First-principles data

Q: What does DFT-r2SCAN give for orthorhombic LaY2Mg3Ir2Pd in #38?
A: The nearest-neighbour bond length d(Mg–Pd) is 2.66 angstrom, the nearest-neighbour bond length d(Mg–Ir) is 2.78 angstrom, the nearest-neighbour bond length d(Y–Ir) is 2.98 angstrom and the nearest-neighbour bond length d(La–Ir) is 3.01 angstrom.

Task: estimate the DFT-r2SCAN result for rhombohedral Zn2Ga4Al in #166.
Answer: nearest-neighbour bond length d(Zn–Ga) 2.59 angstrom, nearest-neighbour bond length d(Ga–Al) 2.84 angstrom and closest Ga–Ga contact distance 2.84 angstrom

Task: estimate the DFT-r2SCAN result for hexagonal Ca5Ir19P12 in #189.
Answer: nearest-neighbour bond length d(Ir–P) 2.26 angstrom and nearest-neighbour bond length d(Ca–P) 2.94 angstrom

Task: estimate the r²SCAN+U result for monoclinic La2CoRhO6 in #12.
Answer: nearest-neighbour bond length d(Rh–O) 1.98 angstrom, nearest-neighbour bond length d(Co–O) 2.05 angstrom and nearest-neighbour bond length d(La–O) 2.35 angstrom